DFT results

revPBE run on h-TiAl2, (010) slab, 18.2 Å thick layer finished: DOS near EF (about ±0.2 eV) = 0.459 states/eV per atom
DFT (PBEsol) run on Mn2ZnS3 (Immm, #71), (001) slab, 21.4 Å thick layer (remark: not the ground state) finished: DOS near EF (about ±0.2 eV) = 0.480 states/eV per atom, spin polarisation in the vicinity of the Fermi level = -18.89 %, max. atomic spin moment ms = 3.905 μB
DFT (PBEsol) run on HfSi (P6_3/mmc, #194) finished: DOS near EF (about ±0.2 eV) = 0.340 states/eV per atom
DFT (PBEsol) run on C49 TiSi2 (Cmcm, #63) finished: DOS near EF (about ±0.2 eV) = 0.270 states/eV per atom
DFT-LDA run on GeBi2S2Te2 (R-3m, #166), (10-11) slab, 3.5 Å thick layer finished: DOS near EF (about ±0.2 eV) = 0.349 states/eV per atom
DFT (PBEsol) run on Mo2Ni3P (P6_3/mmc, #194), (10-10) slab, 12.2 Å thick layer finished: DOS near EF (about ±0.2 eV) = 1.077 states/eV per atom
DFT (PBE) run on HfZrCN (P4/mmm, #123) finished: DOS near EF (about ±0.2 eV) = 0.237 states/eV per atom, ⟨vF⟩ = 8.398 10⁵ m/s, shear modulus (VRH average) = 182.1 GPa, Young's modulus E in the Hill approximation = 438.0 GPa, C11 = 480.7 GPa, C12 = 146.1 GPa
PBE+D3(BJ) run on TaMoSe4 (Cm, #8), free-standing 2D crystal, 1L finished: DOS near EF (about ±0.2 eV) = 0.614 states/eV per atom
revPBE run on SrMg (Pm-3m, #221), (110) slab, 17.8 Å thick layer finished: DOS near EF (about ±0.2 eV) = 1.010 states/eV per atom
DFT (PBEsol) run on Pt3Au (Pm-3m, #221), (111) slab, 9.3 Å thick layer (remark: doubtful) finished: DOS near EF (about ±0.2 eV) = 1.111 states/eV per atom
DFT (PBEsol) run on TaSiC2 (P3m1, #156) finished: DOS near EF (about ±0.2 eV) = 0.484 states/eV per atom, ⟨vF⟩ = 3.347 10⁵ m/s
revPBE run on face-centered cubic Ti, (001) slab, 18.3 Å thick layer finished: DOS near EF (about ±0.2 eV) = 1.969 states/eV per atom
r2SCAN meta-GGA run on ordered Sn0.5Ge0.5Sb (I-42d, #122), (110) slab, 11.5 Å thick layer (remark: doubtful) finished: DOS near EF (about ±0.2 eV) = 0.439 states/eV per atom
DFT (PBE) run on Sn, (100) film, about 9 Å thick, with Al for the outermost Sn finished: DOS near EF (about ±0.2 eV) = 0.506 states/eV per atom
r²SCAN+rVV10 run on ZrCoH3 (Cmcm, #63) finished: DOS near EF (about ±0.2 eV) = 0.306 states/eV per atom, spin polarisation in the vicinity of the Fermi level = -51.11 %, max. atomic spin moment ms = 1.079 μB
PW91 run on Si2CGe (P3m1, #156) finished: DOS near EF (about ±0.2 eV) = 0.244 states/eV per atom
DFT-LDA run on W2MoSi6 (C2/m) finished: DOS near EF (about ±0.2 eV) = 0.085 states/eV per atom
r²SCAN+rVV10 run on ZrMoIr2Si2 (Pmc21), (010) surface, 21.7 Å film finished: DOS near EF (about ±0.2 eV) = 0.525 states/eV per atom
rSCAN run on NaTl-type LiCd (Fd-3m), (111) surface, 7.6 Å film finished: DOS near EF (about ±0.2 eV) = 0.372 states/eV per atom
DFT (PBE) run on ordered Hf0.5Zr0.5N (P-6m2, #187), (11-20) slab, 7.9 Å thick layer finished: DOS near EF (about ±0.2 eV) = 0.526 states/eV per atom
PBE+D3(BJ) run on Au2AgSn (P-6m2), (11-20) surface, 8.3 Å film finished: DOS near EF (about ±0.2 eV) = 0.317 states/eV per atom
DFT (PBE) run on SrAl2Si2 (P-3m1, #164), (11-20) slab, 6.3 Å thick layer finished: DOS near EF (about ±0.2 eV) = 0.242 states/eV per atom
DFT (PBEsol) run on CoNiCu (P3m1, #156), (11-20) slab, 3.7 Å thick layer finished: DOS near EF (about ±0.2 eV) = 1.322 states/eV per atom, spin polarisation in the vicinity of the Fermi level = -71.96 %, max. atomic spin moment ms = 1.894 μB
DFT (PBE) run on AuAg (R-3m), (10-10) surface, 6.8 Å film finished: DOS near EF (about ±0.2 eV) = 0.365 states/eV per atom
DFT (PBE) run on Ag, film with its surfaces parallel to the (10-10) planes, ≈10 Å thick, Ag → Cu substitution at the outermost Ag sites finished: DOS near EF (about ±0.2 eV) = 0.297 states/eV per atom
vdW-DF-C09 run on ZnSiCS (R3m, #160) finished: DOS near EF (about ±0.2 eV) = 0.216 states/eV per atom, ⟨vF⟩ = 3.464 10⁵ m/s
DFT (PBEsol) run on NbAl12 (Im-3, #204), (001) slab, 7.6 Å thick layer finished: DOS near EF (about ±0.2 eV) = 0.395 states/eV per atom
rev-vdW-DF2 run on GaSnTe2 (P4/mmm), (110) surface, 6.1 Å film finished: DOS near EF (about ±0.2 eV) = 0.494 states/eV per atom
DFT (PBEsol) run on NbN, film with its surfaces parallel to the (10-10) planes, ≈10 Å thick, Nb → In substitution at the outermost Nb sites finished: DOS near EF (about ±0.2 eV) = 0.328 states/eV per atom
r2SCAN meta-GGA run on Mo (Im-3m, #229), (110) slab, 15.5 Å thick layer finished: DOS near EF (about ±0.2 eV) = 0.688 states/eV per atom
DFT-LDA run on β-CoAl, (110) slab, 5.9 Å thick layer finished: DOS near EF (about ±0.2 eV) = 0.816 states/eV per atom
DFT (PBE) run on Ba3Al2Si2 (Immm, #71) finished: DOS near EF (about ±0.2 eV) = 0.490 states/eV per atom